monoclinic (P21/c) ZrO2 with In on 12.5% of the cation sites and Ta on 12.5% of the cation sites, stress-free, one quasi-random Zr24In4Ta4O64 cell by r2SCAN+rVV10 => mean Bader charge on In atoms 2.03 e, mean Bader charge on Zr atoms 2.68 e, mean Bader charge on Ta atoms 3.03 e, mean Bader charge on O atoms -1.32 e
non-crystalline HfO2 carrying 6.7 OH per nm² of surface, reacted Si2Cl6 (split into Cl5Si2 (on O) and Cl (with no bond to the surface)), coverage 0.84 per nm² by r2SCAN on r2SCAN+rVV10 geometries (remark: one small patch, and a learned potential made the glass; other products may be lower) => adsorbate-induced vacuum level shift relative to the adsorbate-free surface 0.96 eV
reaction MoHCp2* → MoCp2* + H* on Mo(321) by rev-vdW-DF2 (remark: this method puts whole depositions too far uphill) => Δ_rE for separately adsorbed species -0.30 eV
bare Ru(0001), surface Ru atom (bonded to 9 Ru, and to O of the adsorbate; level with the adsorbate-free surface's top heavy atom) beside reacted MeCHO (split into C2H3O (on Ru) and H (on Ru)), coverage 0.99 per nm² by r2SCAN+rVV10 (remark: other products may be lower) => Ru-Ru bond length (min) 2.59 Å, length of the longest ruthenium–ruthenium bond 2.76 Å, Ru(surface)-O(adsorbate) bond distance 2.12 Å
non-crystalline Al2O3 carrying 7.2 OH per nm² of surface, N atom (in C12H31N4W; bonded to C and W; one of 2 alike) of reacted W(NtBu)2(NMe2)2 (turned into C12H31N4W (with H from the slab, on O)), coverage 0.45 per nm² by r2SCAN+rVV10 (remark: one small patch, and a learned potential made the glass; the surface is metastable, as it has a lower form; other products may be lower) => length of the N–C bond 1.44 Å, length of the N–W bond 1.76 Å, Δz above the uppermost heavy atom of the adsorbate-free surface 2.3 Å
oxygen vacancy near the a-SiO2/a-InGaZnO4 interface (model 2), 0.5 Å into the amorphous SiO2 from interface 2, at a site bonded to 1 Si + 2 Zn by TASK (remark: one site in one model; one charge is only metastable; includes a wider rearrangement of the stack; not converged with the cell's size; the same calculation in HSE06 missed its lab check) => ε(+2/+1) − E_VBM, a-InGaZnO4 2.55 eV
4H-SiC, V_Si–Se_Si pair, in the lowest form on its migration path by r²SCAN (remark: a rival form or path lies close; not checked against measurements) => relaxation volume at charge -2, Fermi level at the top of the valence band 1.5 Å^3, relaxation volume for q = -2, E_F at the CBM 0.8 Å^3
a regular O atom near the interface of amorphous Al2O3 on amorphous InGaZn4O7, 1.9 Å into the amorphous Al2O3 from interface 1, total charge +1, reaction: O-H → H on another O, sought towards the channel's middle by HSE06 + transition-state theory with a kT/h prefactor (remark: one path at one site in one model; not checked against measurements) => log10 of the zero-point-energy-corrected forward reaction frequency in Hz (s⁻¹) at 125 °C -5.8, log10 of the zero-point-energy-corrected forward reaction frequency in Hz (s⁻¹) at 400 °C 2.1
non-crystalline InGaZnO4 carrying 6.9 OH per nm² of surface, surface O atom (bonded to 2 H and Zn; donating an H bond to Cl, donating 2 H bonds to O; 0.2 Å below the adsorbate-free surface's top heavy atom) beside reacted ClF3 (split into ClF2O (with O from the slab, on In) and F (on In)), coverage 0.86 per nm² by r2SCAN on r2SCAN+rVV10 geometries (remark: one small patch, and a learned potential made the glass; the surface is metastable, as it has a lower form; other products may be lower) => Bader effective charge of oxygen in the ground state -1.35 e, Q_Bader of O (final state, incl. core-hole charge) -0.85 e
amorphous In-Ga oxide (In:Ga = 2:1), O atom (bonded to 2 In and 1 Ga at 1.83 to 2.22 Å), defect-free, quenched sample 1 by HSE06 on r2SCAN geometries (remark: such values missed their lab check; a learned potential made the glass) => ¹⁷O quadrupole coupling constant (C_Q) 4.95 MHz
bulk AlF3 crystal in R-3c, etch reaction AlF3(s) + 2 C2H6(g) → AlF(C2H5)2(g) + 2 HF(g) by r2SCAN+rVV10 => overall reaction energy, normalized per atom removed 7.44 eV
the Σ35 (513)[11-2] symmetric tilt grain boundary in fcc Au by PBEsol (remark: not checked against measurements) => work of separation, W_sep 1.97 J/m²
ZrO2 (zirconium oxide) in P4_2/nmc, As_O, in the growth that favours it most, with chemical potentials relative to the elements of -0.21 eV for As and -4.35 eV for O by r2SCAN with HSE06 band edges (remark: an unsure finite-size correction; not checked against measurements) => E_f(q = +7, E_F = E_VBM) -17.70 eV, E_f(q = +5, E_F = E_VBM) -11.54 eV, formation energy for E_F in the middle of the band gap 2.28 eV
PtSi (platinum silicide) in Pnma, (111) facet, outer planes as cut: Pt/Pt/Si/Pt at depths of 0.0/0.3/1.1/1.4 Å, axes: 5.7 × 3.6 × 6.0 Å by optB88-vdW//rev-vdW-DF2 (remark: not checked against measurements) => surface energy σ (at mid-range chemical potentials) 1.37 J/m²
alpha-quartz SiO2 in P3221, interstitial O, net spin 0 μB at charge 0 and 1 μB at charge -1 by r²SCAN (remark: a lower electronic state was found; such values missed their lab check) => lattice relaxation energy in charge state 0, starting from the relaxed structure of charge state -1 2.85 eV, Huang–Rhys factor in charge state 0, starting from the geometry of charge state -1 79, effective mode energy in charge state 0, one-dimensional 0/-1 configuration coordinate 33 meV, effective mode energy in charge state -1, one-dimensional 0/-1 configuration coordinate 50 meV
wurtzite GaN with charge-compensating vacancies on 4.17% of cation sites and 4.17% of N sites, stress-free, Ga46N46 cell, lowest unconstrained path found for polarization reversal in 48 formula units by r²SCAN (remark: not checked against measurements) => ferroelectric switching barrier 83.2 meV per formula unit
one Zr-for-Al substitution 2.3 Å deep in θ-CuAl2(001) with Al termination by rev-vdW-DF2 (remark: this method missed its lab check on pure metals) => E_f(Zr_Al) with respect to solid Zr and Al -0.27 eV, seg. energy (ref. like site at depth 4.7 Å, negative favors this site) 0.24 eV
the gas-phase dissociative electron attachment e⁻ + MoCl4Br → MoCl4 + Br⁻ by B2GP-PLYP-D3(BJ)//ωB97X-D3(BJ) (remark: not checked against measurements) => reaction threshold energy from thermochemistry at 0 K -1.73 eV
the gas-phase dissociative electron attachment e⁻ + TeMe(SiH3) → TeMe⁻ + SiH3 by B2GP-PLYP-D3(BJ)//ωB97X-D3(BJ) (remark: not checked against measurements) => reaction threshold energy from thermochemistry at 0 K 1.00 eV
reaction Rh(cod)(Cp)* → Rh(Cp)* + cod* on Rh(211), cod: 1,5-cyclooctadiene by r2SCAN+rVV10//rev-vdW-DF2 (remark: the same calculation in rev-vdW-DF2 missed its lab check; DFT didn't follow the whole path; the slab's lower magnetic state isn't used) => forward barrier E_a,fwd, referenced to the adsorbed reactant 0.47 eV, apparent activation energy relative to the gas-phase reactant -3.29 eV
bare AlN(10-10), intact adsorbed SiMe2(NMe2)2, coverage 1.08 per nm² by r2SCAN on r2SCAN+rVV10 geometries (remark: at best metastable, as a reacted form is lower) => adsorbate-induced vacuum level shift relative to the adsorbate-free surface -1.92 eV
bare W(110) slab, reaction acetone → C3H5O* + H* (by C-H scission), 1.13 nm² cell by rev-vdW-DF2//r2SCAN+rVV10 (remark: r2SCAN+rVV10 missed its lab check on barriers) => apparent barrier (transition state vs. separated reactants) -1.47 eV
NEt3 adsorbed on amorphous Si3N4 with 4.3 NH2 and 4.3 NH per nm², coverage 0.86 per nm², intact by r2SCAN+rVV10 (remark: one small patch, and a learned potential made the glass; the surface is metastable, as it has a lower form) => Bader net charge on the adsorbed molecule or its fragments 0.02 e, vacuum level shift upon adsorption -0.17 eV
the gas-phase reaction AlH2(dmap) → AlH(CH3N(CH3)CH2CH(CH2)O) + H2, dmap: 1-dimethylamino-2-propoxide by r2SCAN+rVV10//PBE0-D3(BJ) (remark: not checked against measurements) => reaction enthalpy at 298 K 130.3 kJ mol⁻¹
gaseous LaCl3(NHMe2), name: trichloro(dimethylamine)lanthanum by B2GP-PLYP-D3(BJ)//ωB97X-D3(BJ) (remark: not checked against measurements) => vertical ionization potential 10.44 eV, IP_ad (cation is a complex of weakly interacting fragments) 8.94 eV, vertical electron affinity (VEA) 0.10 eV, electron affinity (adiabatic) 0.60 eV, first VDE of the corresponding monoanion 1.21 eV
short-circuited Rh(111)/Hf0.5Zr0.5O2(111)/Rh(111) capacitor with the film in the ferroelectric Pca2_1 phase, 6 cation planes thick, ordered alloy, fcc Rh strained to fit the film, abrupt single-domain model, polarization counted from cubic fluorite by r2SCAN+rVV10 (remark: this method missed its lab check; includes any change in the interface's bonding) => n-type SBH difference between polarization states (away from minus toward the electrode) -0.10 eV, electron barrier for polarization away from the electrode minus that for polarization toward it, with the difference scaled to a thick film -0.09 eV, effective electrode screening length (λ_eff) -0.013 Å
diamond cubic Si in Fd-3m, interstitial C next to interstitial H, charge 0, spin 1/2, about C1 symmetry, nucleus: Si with 1 C at 1.89 Å and 3 Si at 2.32 to 2.43 Å, 3.15 Å from the atom with the most spin by PBEsol on HSE06 geometries (remark: the isotropic part lacks core polarization) => A_iso(²⁹Si) -54.0 MHz, anisotropic ²⁹Si hyperfine constant b (A∥ = a + 2b) -1.23 MHz
antipolar orthorhombic (Pbca) ZrO2 with Y on 6.25% of cation sites, compensating vacancies on 1.56% and uncompensated vacancies on 3.12% of O sites, stress-free, one quasi-random Zr30Y2O61 cell by r2SCAN+rVV10 => effective number of nearest neighbors of Y 6.1, mean bond length at Y sites 2.267 Å, effective number of nearest neighbors of Zr 6.5, mean bond length at Zr sites 2.145 Å, effective number of nearest neighbors of O 3.4, mean bond length at O sites 2.149 Å
cuprite (Cu2O), H_i migration, path: the lowest for long-range travel, charge +1 by DD-r2SCAN (remark: not checked against measurements) => migration barrier 0.23 eV, migration volume (positive if pressure raises the barrier) 1.4 Å^3, minimum ∂E_m/∂ε_biax over orientations, (001) plane, tensile strain positive -10 meV/%, biaxial strain sensitivity of the activation energy for migration, (001) plane, tension positive, signed maximum over orientations 1 meV/%, lower limit over orientations of the slope of hopping barrier versus tensile strain, uniaxial loading along [110] -6 meV/%, largest (most positive) strain coefficient of the migration energy among orientations, under uniaxial tension along [110] 0 meV/%
Σ35 (513)[11-2] symmetric tilt grain boundary in rock-salt ZrN by r²SCAN (remark: not checked against measurements) => work of separation, W_sep 2.70 J/m²
amorphous 2:1:1 indium-gallium-zinc oxide, In atom (bonded to 6 O; 3.97 Å from the defect) at interstitial H (charge +1; as a hydroxyl; nearest metals In at 2.6 Å, Ga at 2.6 Å, In at 2.6 Å, Ga at 2.6 Å and In at 2.9 Å) by r²SCAN (remark: such values missed their lab check, which had only other elements; a learned potential made the glass; includes a lasting rearrangement of the glass) => ¹¹⁵In quadrupolar coupling constant C_Q -208 MHz, EFG asymmetry parameter η 0.16
perovskite cell of 8 CaTiO3 units with co-substitution of 2 Ca by La and 2 Ti by Sc, one quasi-random cell, stress-free, space group P1 by LDA (remark: not checked against measurements) => calculated energy gap 2.06 eV